NbV2 [No. 227], neutral Nb-site vacancy (v_Nb), 24-atom supercell by v2-sregTM (remark: doubtful: the average over energy may be far from the value at the Fermi level itself, and can even change the other way) → density of states within about 0.4 eV of the Fermi energy 1.311 states/eV per atom